Pb<sub>2</sub>CdSeTe<sub>2</sub> (space group P3m1), (11-20) surface plane, slab thickness = 4.4 Å by HISS => ionisation energy 5.57 eV
TiIrCuAl (space group F-43m), (110) surface plane, slab thickness = 4.3 Å by DFT-r2SCAN => density of states N(E) averaged over approximately E<sub>F</sub> ± 0.2 eV 1.162 states/eV per atom
ordered Mg<sub>0.4</sub>Cd<sub>0.6</sub>Se<sub>0.1</sub>S<sub>0.3</sub>Te<sub>0.6</sub> (space group C2) by DFT-r2SCAN => electron effective mass 0.18 m0
Sc3Rh2Ag (space group P4/mmm), neutral Rh vacancy, 24-atom cell by DFT-r2SCAN => mean radial displacement of the defect's first coordination shell (positive outward) -0.006 Å, largest displacement of a host atom 0.044 Å
Ca<sub>4</sub>ZnO<sub>5</sub> (space group I4), (100) surface plane, slab thickness = 11.0 Å by DFT-HSE06 => EA 1.15 eV
sanguite (potassium copper trichloride) by DFT-HSE06 (remark: not the ground state) => net magnetic moment μ 0.20 Bohr magnetons per atom
HfSn2S4Se2 (space group C2/m), sheet, 3 layers by HSE06+D3(BJ) => EA 5.37 eV
Heusler ZrNi<sub>2</sub>In, (110) surface plane, slab thickness = 8.8 Å by DFT-r2SCAN => mean nearest-neighbour distance 2.595 Å, slab thickness between the outermost nuclei 6.866 Å, minimum atomic pair distance r<sub>min</sub> 2.548 Å
IrCo4Ag3 (space group P3m1), (11-20) surface, 4.0 Å film by DFT-r2SCAN => net magnetic moment μ 1.05 Bohr magnetons per atom
MoSTe (space group Imm2), sheet, 2 layers by DFT (LDA) => EA 4.26 eV
CaPtZn<sub>3</sub> (space group Cmcm), (110) surface plane, slab thickness = 5.1 Å by DFT-r2SCAN => mean nearest-neighbour distance 2.535 Å, slab thickness between the outermost nuclei 3.099 Å, minimum atomic pair distance r<sub>min</sub> 2.446 Å
Y<sub>2</sub>InN (space group Cmcm), (001) surface plane, slab thickness = 7.2 Å by r²SCAN+D3(BJ) => surface energy 1.20 J m-2